First-principles data

Compound  Symmetry  System  Theory  Remark  Result
bare Mo(110)  -  surface Mo atom (bonded to H and 10 Mo, and to Si of the adsorbate; level with the adsorbate-free surface's top heavy atom; one of 2 alike) beside intact adsorbed SiH3(NMe2), coverage 0.89 per nm²  r2SCAN on r2SCAN+rVV10 geometries  at best metastable, as a reacted form is lower  ground-state QTAIM charge of Mo 0.13 e; Bader charge on Mo in the core-hole state, including the charge of the hole -0.35 e
added Mo atom in a-Hf2Si2O5N2  -  charge +1 e, most stable site in each amorphous cell, cell-averaged  r²SCAN  a learned potential made the glass  Q_B(Mo) 1.06 e; total magnetic moment 2 Bohr magnetons
added Mo atom in a-As2Se3  -  charge 0 e, most stable site in each amorphous cell, cell-averaged  r²SCAN  a learned potential made the glass; the guest binds to a flaw of the glass in some cells  Q_B(Mo) 1.12 e; total magnetic moment 0.0 Bohr magnetons
added Mo atom in a-La2Si2O7  -  charge 0 e, most stable site in each amorphous cell, cell-averaged  r²SCAN  a learned potential made the glass  Q_B(Mo) 0.72 e; total magnetic moment 4 Bohr magnetons
added Mo atom in a-Al3O3N  -  charge state q = +2, arithmetic mean over cells  r²SCAN  a learned potential made the glass  Bader charge of molybdenum (Mo) at the beginning of the diffusion hop 1.27 e; total magnetisation at the starting point of the migration path 4 Bohr magnetons; nearest-neighbor distance of Mo in the initial state of migration 2.14 Å; initial-state strain energy of the glass matrix for migration 3.25 eV
monoclinic HfO2(010) sandwiched between Mo(110) electrodes with 5.6 additional O atoms/nm²  -  Mo atom (bonded to 1 N at 1.90 Å and 10 Mo at 2.59 to 3.36 Å; bonded to the added N; in the electrode's outer plane) at N on O's site (1.7 Å into the monoclinic HfO2(010) from the electrode's outer plane) in a stack  r²SCAN  one small model of the interface  ground-state QTAIM charge of Mo 0.41 e
bixbyite In2O3  Ia-3, #206  pair made of an O self-interstitial and a Mo dopant on an In site, charge +1, on the In site with 6 O at 2.13 to 2.23 Å, atom: Mo with 7 O at 1.80 to 2.41 Å, part of the defect  r²SCAN  -  Mo Bader charge q (ground state) 2.78 e
RuSi  Pm-3m  Mo migration by the vacancy mechanism, on Si's site, paired with a vacancy of Si  r²SCAN  -  net atomic charge of Mo from Bader analysis, lowest-energy state 0.98 e; local magnetic moment on Mo in the most stable configuration 0 Bohr magnetons; relaxation volume in the lowest-energy state 0.4 Å³; shortest Mo-Ru distance in the lowest-energy state 2.54 Å; shortest Mo-Si distance in the lowest-energy state 2.90 Å